First-principles data

With DFT-r2SCAN, we obtain for an N vacancy with added H and F near the interface of Si3N4 on the polar faces of GaN (1.2 Å into amorphous Si3N4 from interface 1 (Ga face, (0001), of GaN)) (remark: one site in one model; one charge is only metastable; the same calculation in HSE06 missed its lab check) a +1/0 trap level above the GaN valence band edge of 3.84 eV.